{"formula": "TiGe2O6", "sg": "C2, no. 5", "case": "+2.25% biaxial strain in the (001) plane", "xc": "GGA-PBEsol", "longest center-to-vertex distance in the Ti coordination polyhedron [Å]": 1.809, "relative change in the (001) interplanar spacing [%]": -0.763}
{"formula": "Ti2GeSi3", "sg": "P2/c", "case": "+1% biaxial strain in the (001) plane", "xc": "r²SCAN", "longest center-to-vertex distance in the Ti coordination polyhedron [Å]": 3.254, "relative change in the (001) interplanar spacing [%]": -0.335}
{"formula": "ordered Hf0.25Zr0.5Ti0.25N", "sg": "Pmm2, no. 25", "case": "-0.75% uniaxial strain along [100]", "xc": "GGA-PBE", "longest center-to-vertex distance in the Ti coordination polyhedron [Å]": 2.260, "average lateral strain [%]": 0.205}
{"formula": "Ba2ZrTiO6", "sg": "Amm2", "case": "-1% uniaxial strain along [100]", "xc": "GGA-PBE", "longest center-to-vertex distance in the Ti coordination polyhedron [Å]": 1.958, "average lateral strain [%]": 0.339}
{"formula": "VTiNb2O8", "sg": "Cm, no. 8", "case": "-0.75% uniaxial strain along [001]", "xc": "DFT-LDA", "longest center-to-vertex distance in the Ti coordination polyhedron [Å]": 2.273, "average lateral strain [%]": 0.249}
{"formula": "CaTi2O4", "sg": "Cmcm", "case": "-1.6% uniaxial strain along [010]", "xc": "GGA-PBE", "longest center-to-vertex distance in the Ti coordination polyhedron [Å]": 2.120, "average lateral strain [%]": 0.508}
{"formula": "VTi2ZrC4", "sg": "Pmmm, no. 47", "case": "-3.6% biaxial strain in the (001) plane", "xc": "GGA-PBE", "longest center-to-vertex distance in the Ti coordination polyhedron [Å]": 2.224, "relative change in the (001) interplanar spacing [%]": 2.116}
{"formula": "Ti6Hf2CN3", "sg": "C2/m, no. 12", "case": "-4.5% uniaxial strain along [100]", "xc": "r²SCAN", "longest center-to-vertex distance in the Ti coordination polyhedron [Å]": 2.160, "average lateral strain [%]": 1.466}
{"formula": "PbTiBa2O6", "sg": "Amm2, no. 38", "case": "+1.2% biaxial strain in the (100) plane", "xc": "GGA-PBEsol", "longest center-to-vertex distance in the Ti coordination polyhedron [Å]": 1.912, "relative change in the (100) interplanar spacing [%]": -0.826}
{"formula": "ZrTi4N5", "sg": "Immm", "case": "at 1.5 GPa", "xc": "GGA-PBEsol", "longest center-to-vertex distance in the Ti coordination polyhedron [Å]": 2.177, "relative volume variation [%]": -0.507}
{"formula": "TiSi (titanium monosilicide)", "sg": "Cmmm, no. 65", "case": "+1.5% biaxial strain in the (010) plane", "xc": "GGA-PBEsol", "longest center-to-vertex distance in the Ti coordination polyhedron [Å]": 2.782, "relative change in the (010) interplanar spacing [%]": -2.185}
{"formula": "ordered Ba0.5Ca0.5TiO3", "sg": "Pm, no. 6", "case": "at 8 GPa", "xc": "GGA-PBEsol", "longest center-to-vertex distance in the Ti coordination polyhedron [Å]": 2.014, "relative volume variation [%]": -4.661}
{"formula": "TiWSi4", "sg": "Amm2", "case": "-1% uniaxial strain along [100]", "xc": "GGA-PBEsol", "longest center-to-vertex distance in the Ti coordination polyhedron [Å]": 2.690, "average lateral strain [%]": 0.383}
{"formula": "NiTiGe2Si2", "sg": "C2, no. 5", "case": "at 10 GPa", "xc": "GGA-PBEsol", "longest center-to-vertex distance in the Ti coordination polyhedron [Å]": 2.693, "relative volume variation [%]": -6.594}
{"formula": "TiCaCl5", "sg": "C2/c, no. 15", "case": "+1.5% uniaxial strain along [001]", "xc": "GGA-PBEsol", "longest center-to-vertex distance in the Ti coordination polyhedron [Å]": 2.439, "average lateral strain [%]": -0.390}
{"formula": "WTiO5", "sg": "Pm, no. 6", "case": "at 5 GPa", "xc": "r²SCAN", "longest center-to-vertex distance in the Ti coordination polyhedron [Å]": 2.088, "relative volume variation [%]": -3.092}
{"formula": "Ti2HfC3", "sg": "C2/m, no. 12", "case": "+1% uniaxial strain along [100]", "xc": "GGA-PBE", "longest center-to-vertex distance in the Ti coordination polyhedron [Å]": 2.245, "average lateral strain [%]": -0.217}
{"formula": "ordered PbTi0.5Hf0.5O3", "sg": "Pmm2, no. 25", "xc": "DFT-LDA", "longest center-to-vertex distance in the Ti coordination polyhedron [Å]": 2.015}
{"formula": "TiSi2O6", "sg": "C2, no. 5", "case": "+1.5% biaxial strain in the (001) plane", "xc": "GGA-PBE", "longest center-to-vertex distance in the Ti coordination polyhedron [Å]": 1.818, "relative change in the (001) interplanar spacing [%]": -0.583}
{"formula": "VTi4CN4", "sg": "Immm, no. 71", "case": "-0.5% biaxial strain in the (001) plane", "xc": "r²SCAN", "longest center-to-vertex distance in the Ti coordination polyhedron [Å]": 2.147, "relative change in the (001) interplanar spacing [%]": 0.301}
{"formula": "IrTiHf2Si4", "sg": "Pm, no. 6", "case": "-1.5% uniaxial strain along [010]", "xc": "r²SCAN", "longest center-to-vertex distance in the Ti coordination polyhedron [Å]": 2.827, "average lateral strain [%]": 0.613}
{"formula": "ordered Hf0.5Ti1.5N", "sg": "Pmn21, no. 31", "xc": "r²SCAN", "longest center-to-vertex distance in the Ti coordination polyhedron [Å]": 2.109}
{"formula": "ordered Zr0.75Ti0.25O2", "sg": "C222, no. 21", "xc": "GGA-PBEsol", "longest center-to-vertex distance in the Ti coordination polyhedron [Å]": 2.026}
{"formula": "ordered Hf0.5Ti0.5TaSi4", "sg": "Pm, no. 6", "case": "-3.6% biaxial strain in the (001) plane", "xc": "r²SCAN", "longest center-to-vertex distance in the Ti coordination polyhedron [Å]": 2.871, "relative change in the (001) interplanar spacing [%]": 3.566}
{"formula": "TiTaO4", "sg": "Cmmm", "case": "+1% biaxial strain in the (100) plane", "xc": "GGA-PBEsol", "longest center-to-vertex distance in the Ti coordination polyhedron [Å]": 2.048, "relative change in the (100) interplanar spacing [%]": -0.354}
{"formula": "VTiSi2", "sg": "Immm, no. 71", "case": "+1% uniaxial strain along [001]", "xc": "GGA-PBEsol", "longest center-to-vertex distance in the Ti coordination polyhedron [Å]": 2.805, "average lateral strain [%]": -0.482}
{"formula": "Ti4MoN5", "sg": "C2/m", "case": "-1% biaxial strain in the (001) plane", "xc": "GGA-PBEsol", "longest center-to-vertex distance in the Ti coordination polyhedron [Å]": 2.170, "relative change in the (001) interplanar spacing [%]": 0.722}
{"formula": "WTiNb2O8", "sg": "Cm, no. 8", "case": "-0.75% uniaxial strain along [001]", "xc": "r²SCAN", "longest center-to-vertex distance in the Ti coordination polyhedron [Å]": 2.272, "average lateral strain [%]": 0.288}
{"formula": "Ru5Nb2Ti3", "sg": "P2/m, no. 10", "case": "-0.8% uniaxial strain along [100]", "xc": "r²SCAN", "longest center-to-vertex distance in the Ti coordination polyhedron [Å]": 2.697, "average lateral strain [%]": 0.254}
{"formula": "Ti2PbBaO6", "sg": "Imm2, no. 44", "xc": "GGA-PBE", "longest center-to-vertex distance in the Ti coordination polyhedron [Å]": 2.016}
{"formula": "NbTiO4", "sg": "Pca21, no. 29", "xc": "GGA-PBE", "longest center-to-vertex distance in the Ti coordination polyhedron [Å]": 2.184}
{"formula": "Ti3NbSi2Ge2", "sg": "Pmmm, no. 47", "case": "at 2.5 GPa", "xc": "GGA-PBEsol", "longest center-to-vertex distance in the Ti coordination polyhedron [Å]": 2.934, "relative volume variation [%]": -1.764}